Calculated properties

We ran PBE0-D3(BJ)//ωB97X-D3(BJ) on gaseous SeMe(OtBu) (name: (tert-butoxo)(methyl)selenium) (remark: not checked against measurements) and found that its vertical ionization potential is 8.09 eV, its adiabatic IP is 7.58 eV, its adiabatic EA is 0.44 eV and its vertical photodetachment energy of the anion is 2.02 eV.

When an O atom (neighbours Ga at 1.99 Å (which has 5 O), In at 2.15 Å (5 O), In at 2.18 Å (6 O), In at 2.45 Å (5 O); 2.8 Å from the defect) at an O vacancy (charge +2; the missing O was bonded to 3 In; nearest metals In at 2.7 Å, In at 2.7 Å, Ga at 2.8 Å, In at 2.9 Å and In at 3.2 Å) in amorphous InGaO_x (In/Ga = 1/1) is calculated with HSE06 ΔSCF on r²SCAN geometries (remark: not checked against measurements; a learned potential made the glass; without the cell's charged background, about 0.2 eV higher per unit of positive charge), the ΔBE(O 1s) relative to the O mean in the defect-free film is -0.13 eV.

We ran HSE06 on r²SCAN geometries on an O atom (bonded to 4 In; 2.83 Å from the defect) at interstitial H (charge -1; as H on metal; nearest metals In at 1.9 Å, In at 2.0 Å, Ga at 2.7 Å, In at 3.2 Å and In at 3.2 Å) in amorphous In-Ga oxide (In:Ga = 3:1) (remark: such values missed their lab check; a learned potential made the glass; usually not the lowest form at this charge; includes a lasting rearrangement of the glass) and found that its ¹⁷O quadrupolar coupling constant C_Q is -0.99 MHz.

When Ga<sub>i</sub> migration in titanium disilicide (#63) (axes a < c < b) is calculated with r²SCAN (remark: not checked against measurements), the migration barrier E<sub>m</sub> (∥ [100]) is 1.13 eV, the migration barrier within the (010) plane is 1.18 eV, the migration barrier in all three dimensions is 2.24 eV, the transition-state solution energy of Ga, highest saddle, vs. elemental bulk Ga is 5.41 eV, the true interstitial energy above the ground-state configuration on a host lattice site is 0.42 eV and the E<sub>m</sub> for the direct interstitial mechanism, solute never residing on a host site is 2.03 eV.

We ran DD-RSH-CAM on Rh on Mg's site in Mg3CdTe4 (P-43m) (an ordered alloy) (remark: spin-orbit coupling matters here, and is left out; less sure for a partly filled d or f shell) and found that its (0/+1) level relative to the valence band maximum is 0.28 eV, its (0/+1) level's depth below the conduction band minimum is 3.07 eV, its (-1/0) level relative to the valence band maximum is 2.00 eV and its (-1/0) level's depth below the conduction band minimum is 1.36 eV.

We ran transition-state theory on RPBE with r²SCAN+rVV10's prefactor on a single Na adatom on the Ir(111) surface (remark: the same calculation in r2SCAN+rVV10 missed its lab check on barriers; only a scale, as the barrier is under 3 kT) and found that its hopping rate per path in the easiest direction at 25 °C is 5.8e+11 s⁻¹, its hopping rate per path in the easiest direction at 100 °C is 6.7e+11 s⁻¹, its hopping rate per path in the easiest direction at 250 °C is 8e+11 s⁻¹ and its hopping rate per path in the easiest direction at 400 °C is 8.8e+11 s⁻¹.

We ran GGA-PBEsol on H_i migration along the (10-11) twin boundary of WC-structure TaN (remark: not checked against measurements) and found that its defect formation energy at the boundary minus that of the same defect in bulk TaN is -1.19 eV.

When the reaction EtCpH* → (EtCp)* + H* on Al-terminated Ni2Al3(10-11) (EtCpH: 1-ethylcyclopentadiene) is calculated with r²SCAN+rVV10//rev-vdW-DF2 (remark: not checked against measurements), the surface reaction energy ΔE, each adsorbate in its own cell is -0.23 eV.

When interstitial Ta in Al4Sb3As (P-43m) (an ordered alloy, with the pure elements as reservoirs) is calculated with rev-vdW-DF2 with HSE06 band edges (remark: a lower state may be missing; not checked against measurements), the formation energy (E<sub>F</sub> = E<sub>g</sub>/2) is 3.05 eV and the favoured charge state with the Fermi energy at the middle of the band gap is 1 e.

We ran r²SCAN+rVV10//rev-vdW-DF2 on solid Al(C13H25N2)(Me)2 (C13H25N2 has SMILES CC(=CC(C)=NC(C)(C)C)[N-]C(C)(C)C) (molecular crystal, space group Fdd2, 2 formula units per primitive cell) (remark: the same calculation in rev-vdW-DF2 missed its lab check on differences between like compounds) and found that its electronic sublimation energy (no vibrational corrections) is 118.2 kJ/mol and its estimated sublimation enthalpy ΔH<sub>sub</sub> at 298 K (static ΔE<sub>sub</sub> − 2RT) is 113.3 kJ/mol.

When an Al vacancy near the interface of pseudomorphic Al0.5Ga0.5N on GaN(0001) (6.0 Å into the Al0.5Ga0.5N from interface 2, the N face, (000-1), of GaN against Al0.5Ga0.5N, at a site bonded to 4 N, Fermi level at the VBM of GaN, against fcc Al) is calculated with r²SCAN (remark: one site in one model; the defect moves or rebonds away from this site; not checked against measurements), the ΔH<sub>f</sub> (q = +2) is 9.86 eV.

We ran r²SCAN on rescaled PBEsol geometries on an unsupported 0.2-nm-thick nanosheet with (111) faces, made of nickel (#225) (1-atom-thick layer) (remark: not checked against measurements) and found that its E − E<sub>bulk</sub> per atom at 0 K is 1.380 eV atom⁻¹ and its (E − E<sub>bulk</sub>)/A at 0 K (A the nominal surface area) is 2.11 J m⁻².

When the first transition state in the aqueous cleavage of the Zr-O bond of Zr(OSiH3)2(OH)-OSiH3 (a cluster model of a silicate of Zr) by HF with H3O⁺ (3 further explicit waters, etchant at 1 mol/L, its parts already together, a path on which the metal first binds the new group; at this point: Zr-F forms) is calculated with ωB97M-V/SMD//B3LYP-D4, the Wiberg bond order (WBO) of the zirconium–oxygen bond to the leaving group is 0.83, the intrinsic atomic orbital partial charge on the central zirconium atom is 1.75 e, the q<sub>IAO</sub>(leaving O) is -0.92 e and the Zr-F WBO (bond being formed) is 0.15.

We ran HSE06 ΔSCF on r²SCAN+rVV10 geometries on a C atom (in C4H9S; bonded to 2 H and 2 C; one of 2 alike) of reacted BuSH (split into C4H9S (on Zr) and H (on O)) on (-111)-oriented monoclinic ZrO<sub>2</sub> after surface hydroxylation (4.5 × 10¹⁴ OH/cm² in bridging sites) (adsorbed at an areal density of 0.75/nm²) (remark: not checked against measurements; other products may be lower) and found that its core-level C 1s binding-energy shift (relative to C bonded to 2 H and 2 C in gaseous BuSH, the lower in binding energy of 2 such) is -1.52 eV.

When an O atom (bonded to 4 In; 3.20 Å from the defect) at interstitial H (charge +1; as a hydroxyl; nearest metals Ga at 2.5 Å, In at 2.6 Å, In at 2.6 Å, In at 2.9 Å and In at 3.1 Å) in amorphous In-Ga-Zn oxide (In:Ga:Zn = 5:1:3) is calculated with r²SCAN (remark: such values missed their lab check; a learned potential made the glass), the ¹⁷O quadrupolar coupling constant C_Q is -1.71 MHz and the η (EFG) is 0.12.

When polar orthorhombic (Pca21) ZrO<sub>2</sub> with Ga on 12.5% of the cation sites and compensating vacancies on 3.12% of the O sites ((111) growth plane, 0% biaxial strain, disorder represented by a single quasi-random Zr<sub>28</sub>Ga<sub>4</sub>O<sub>62</sub> supercell) is calculated with GGA-PBEsol (remark: not checked against measurements; the polar phase is strongly distorted), the calculated VBM–CBM gap (counting any defect levels) is 3.74 eV.

When an interstitial H atom paired with a Si-on-Hf antisite defect in hafnium(IV) silicate (#141) (charge +1, atom: Si with 5 O at 1.69 to 1.96 Å and 1 Si at 2.53 Å, part of the defect) is calculated with r²SCAN, the QTAIM atomic charge of Si in the ground state is 3.20 e and the defect-induced change in the Bader charge on silicon is 0.01 e.

When the reaction Rh(CH2CHCHCH2)(Cp)* → Rh(CH2CHCHCH2)* + (Cp)* on Rh(211) precovered with 7.3 CO per nm² (1.78 nm² of surface per periodic cell) is calculated with harmonic transition-state theory on r²SCAN+rVV10//rev-vdW-DF2 (remark: the same calculation in rev-vdW-DF2 missed its lab check on clean surfaces' barriers; DFT didn't follow the whole path; the slab's lower magnetic state isn't used; may be too fast, as any rise to the separated fragments isn't counted), the log10(k<sub>1</sub>/s⁻¹), forward step, T = 200 °C is -6.1, the log10(k<sub>1</sub>/s⁻¹), forward step, T = 300 °C is -2.8, the log10(k<sub>1</sub>/s⁻¹), forward step, T = 400 °C is -0.4 and the log10(s<sub>r</sub>) at 300 °C, with s<sub>r</sub> the reactive sticking coefficient without blocking by the layer is 0.0.

When an O atom (bonded to 1 In and 2 Ga; 2.72 Å from the defect) at an O vacancy (charge 0; the missing O was bonded to 1 In and 2 Ga; nearest metals Ga at 1.6 Å, Ga at 2.1 Å, In at 2.2 Å, Ga at 3.0 Å and Ga at 3.3 Å) in amorphous InGaO_x (In/Ga = 1/5) is calculated with r²SCAN (remark: such values missed their lab check; a learned potential made the glass), the ¹⁷O quadrupolar coupling constant C_Q is -4.52 MHz and the η (EFG) is 0.77.

We ran optB88-vdW//rev-vdW-DF2 on CO adsorbed on the Mo(110) surface precovered with 6.2 × 10^14 Br atoms/cm² (1.12 nm² of surface per periodic cell) (remark: the same calculation in rev-vdW-DF2 missed its lab check on clean surfaces) and found that its energy of adsorption (negative = exothermic) is -1.86 eV and its change in E<sub>ads</sub> with respect to the pristine surface (positive = less strongly bound) is 0.05 eV.

When a Zn atom (bonded to 4 O at 1.89 to 2.01 Å) in amorphous In-Ga-Zn-O (In:Ga:Zn = 2:1:1) (defect-free quenched configuration #8) is calculated with r²SCAN (remark: such values missed their lab check; a learned potential made the glass), the QCC C_Q for Zn-67 is -20.3 MHz and the η (EFG) is 0.47.

We ran ωB97X-V on the prereaction adduct in the vapor-phase silylation ReCl<sub>5</sub> + SiH<sub>4</sub> → Re(SiH<sub>3</sub>)Cl<sub>4</sub> + HCl (triplet multiplicity) and found that its distance between the H and Cl atoms that become bonded in the reaction is 2.65 Å and its Mayer bond order of the new H–Cl bond made by the reaction is 0.00.

When the previously adsorbate-free (110) face of rutile-structure SnO<sub>2</sub> in which 2 fluorine atoms take the place of each of 2.3 oxygen atoms per nm² (simulation cell with a 1.29 nm² cross-section parallel to the surface) is calculated with HSE06//r²SCAN+rVV10 (remark: sensitive to the slab's thickness), the valence band maximum of the slab's upper half relative to vacuum is -9.70 eV and the LUMO level of the upper half of the slab relative to vacuum is -6.37 eV.

When a Cl atom (bonded to Ta; one of 4 alike) of intact adsorbed TaCl5 on fully oxygen-covered TiN(111), with the O adatoms extending the N sublattice and a third of them carrying H (adsorbed at an areal density of 1.08/nm²) is calculated with r²SCAN on r²SCAN+rVV10 geometries (remark: an idealized termination; a bond of the surface opens), the atoms-in-molecules (AIM) charge on Cl in the ground state is -0.53 e, the atoms-in-molecules (AIM) charge on Cl with the core vacancy present and its charge counted is 0.03 e, the increase in the adsorbate's Bader electron population with the core hole (an overestimate of the charge transfer) is 0.86 and the CLS_max − CLS_min for Cl 2p3/2 over like atoms (initial state) is 0.53 eV.

We ran r²SCAN+rVV10 on Ti adatom on monolayer MoS<sub>2</sub>, biaxial tensile strain ε = 1.5%, single-adatom limit (remark: the adatom is metastable, as it's lower once it enters or rearranges the surface; functionals disagree on its spin) and found that its nearest-neighbour distance to S at the preferred adsorption site is 2.33 Å, its height above the topmost atom of the clean surface at the most stable adsorption site is 1.40 Å, its Bader charge in the ground-state adsorption site is 1.24 e and its adatom spin moment magnitude (Hirshfeld) at the preferred adsorption site is 2.00 μ_B.

When a Zn atom (bonded to 4 O; 3.94 Å from the defect) at an O vacancy with one H 3.8 Å away (charge -1; as H on metal; the missing O was bonded to 3 In and 1 Zn; the metals nearest to the vacant site are Zn at 1.8 Å, In at 1.8 Å, In at 2.2 Å, Zn at 2.9 Å and In at 3.2 Å) in amorphous InZnO_x (In/Zn = 2/1) is calculated with r²SCAN (remark: not checked against measurements; a learned potential made the glass; it may ionize in a larger cell; metals trap two of the electrons, and in HSE06 such forms are almost never as stable as charge +1; without the cell's charged background, about 0.2 eV higher per unit of positive charge; with the core hole its sign may differ), the initial-state Zn 1s core-level binding energy shift relative to the Zn average in the defect-free film is 0.40 eV and the ΔE<sub>B</sub>(Zn 1s, initial state) with respect to the same site in the defect-free cell is 0.07 eV.

We ran r²SCAN on a Ga atom (bonded to 5 O; to 4 O without the defect; 2.50 Å from the defect) at an O vacancy (charge +2; the missing O was bonded to 2 In and 1 Ga; nearest metals In at 2.0 Å, Ga at 2.1 Å, Ga at 2.5 Å, In at 2.7 Å and Ga at 3.3 Å) in melt-quenched amorphous InGaZnO<sub>4</sub> (quench rate 3 K/ps) (remark: such values missed their lab check; a learned potential made the glass; the sign means little, as η is near 1) and found that its ⁷¹Ga quadrupolar coupling constant C_Q is 17.4 MHz and its η (EFG) is 0.92.

When a C atom (bonded to O and Ru, and to 3 W of the surface) of intact adsorbed RuCpEt(CO)2 on pristine tungsten (110) substrate (adsorbed at an areal density of 0.88/nm²) is calculated with PBEsol ΔSCF on r²SCAN+rVV10 geometries (remark: not checked against measurements), the core-level C 1s binding-energy shift (relative to C bonded to O and Ru in gaseous RuCpEt(CO)2, after adding the adsorbate-free surface's work function) is -2.84 eV.

When the reaction Ge-H* + SiH2Cl2 → Ge-SiH2Cl* + HCl (ligand exchange on a hydrogen-ended surface) on H-passivated Ge(100)-(2×1), each dimer atom bonded to one H (cell cross-section 1.28 nm² parallel to the surface) is calculated with ωB97M-V//r²SCAN+rVV10 (remark: not checked against measurements), the adsorption energy before reaction (negative if bound) is -0.37 eV, the reaction energy from separated reactants to separated products is 0.51 eV, the reaction energy from separated reactants to adsorbed products, before desorption is 0.24 eV and the energy of desorption of the gaseous product is 0.27 eV.

When a single H adatom on the Al(110) surface is calculated with transition-state theory on PBEsol with r²SCAN+rVV10's prefactor (remark: the same calculation in r2SCAN+rVV10 missed its lab check on barriers), the hop frequency per pathway in the second easiest direction at 25 °C is 3.8e+08 s⁻¹, the hop frequency per pathway in the second easiest direction at 100 °C is 2.8e+09 s⁻¹, the hop frequency per pathway in the second easiest direction at 250 °C is 2.8e+10 s⁻¹ and the hop frequency per pathway in the second easiest direction at 400 °C is 1e+11 s⁻¹.

When a substitutional Pd impurity at the Al site in ordered AlSb<sub>0.5</sub>As<sub>0.5</sub> (#115) (alloy with an ordered atomic arrangement) is calculated with r²SCAN+rVV10 (remark: this charge state isn't settled), the d<sub>NN</sub>(Pd–As) at q = -1 is 2.50 Å and the Δr(Pd) from the lattice site, q = -1 is 0.09 Å.

When the reactant-side complex (gas-phase protolysis, ScCl<sub>3</sub> + CH<sub>3</sub>SH → Sc(CH<sub>3</sub>S)Cl<sub>2</sub> + HCl) (in the singlet electronic state) is calculated with r²SCAN-D4//ωB97X-D3(BJ) (remark: not checked against measurements), the ΔH_298 with respect to the isolated reactants is -112.0 kJ/mol.